Calculations on the (101) face of AlTi5Sb2 [I4/mcm, #140] (4.6 Å thick) with hybrid DFT (HSE06) yield a theoretical E_g of 0.00 eV.